Simulation summary

r²SCAN ΔSCF predicts that Al on Ge's site next to interstitial H in rutile GeO2 [P42/mnm] (charge 0, atom: O with 2 Ge at 1.86 to 1.87 Å and 1 Al at 1.88 Å, 1.9 Å from the defect) (remark: such values missed their lab check) has an O 1s BE shift vs. pristine crystal of -0.41 eV, an O 1s initial-state CLS vs. defect-free bulk of -0.61 eV and a ΔEB(O 1s) due to final-state effects (vs. the pristine host) of 0.20 eV.
r²SCAN+rVV10 predicts that a Se vacancy with added H near the interface of amorphous HfO2 on monolayer WSe2 (defect depth 1.6 Å from interface 1, host monolayer WSe2) (remark: one site in one model; one charge is only metastable; the same calculation in HSE06 missed its lab check) has a Fermi level at the -1/-2 charge-state crossover, relative to the monolayer WSe2 VBM of 1.58 eV and a Fermi level at the -2/-3 charge-state crossover, relative to the monolayer WSe2 VBM of 1.98 eV.
DFT (PBEsol) gives Ru_2 on clean Ti-terminated TiN(111) (minimum-energy configuration found, non-reacted with the surface) (remark: the same calculation in r2SCAN+rVV10 missed its lab check; includes a change of the slab's own moment; the slab's magnetism may be an artefact) an E_form per atom (vs. bulk metal) of 0.39 eV and an Eb/n relative to isolated gas-phase atoms (positive = bound) of 7.38 eV.
ωB97X-D3(BJ) gives gaseous ZnCl2(NH3)⁻ (doublet, anion of: amminedichlorozinc) a ZPE correction of 1.067 eV, a harmonic wavenumber of the lowest-frequency vibration of 87 cm⁻¹ and a maximum harmonic wavenumber ν̃_max of 3662 cm⁻¹.
rev-vdW-DF2//r²SCAN+rVV10 predicts that 1,2,4-triazole adsorbed on amorphous SiO2 surface with an OH density of 4.1 nm⁻² (slab cell with a surface area of 1.45 nm²) (remark: not checked against measurements; one patch of a glass that a learned potential made; the slab has a lower form) has an energy change on adsorption of the intact molecule (negative if bound) of -1.18 eV.
PBE0-D3(BJ)//ωB97X-D3(BJ) gives gas-phase negative ion formation via e⁻ + CoHCl → CoH⁻ + Cl (remark: not checked against measurements; a ground state's spin is unsure) a thermochemical threshold at 0 K of 3.39 eV.
ωB97M-V//r²SCAN+rVV10 gives the reaction P(SiH3)3(g) + Cl* → P(SiH3)2* + SiH3Cl(g) (exchange with a surface group; the two bonds swap partners) at a surface Ge atom next to Si on Cl-covered Si(001)-2×1 (2.36 nm² cell) (remark: not checked against measurements; includes a rearrangement after desorption) a desorption energy of the gas-phase product of -0.10 eV.
HSE06 on r²SCAN geometries predicts that an O atom (bonded to 1 In, 2 Ga and 1 Zn; 3.56 Å from the defect) at interstitial H (charge +1; as a hydroxyl; nearest metals Ga at 2.6 Å, Zn at 2.7 Å, In at 2.7 Å, In at 3.0 Å and In at 3.0 Å) in a-InGaZnO4 (cooling rate 270 K/ps) (remark: such values missed their lab check; a learned potential made the glass; includes a lasting rearrangement of the glass; the sign means little, as η is near 1) has a C_Q(¹⁷O) of 2.16 MHz.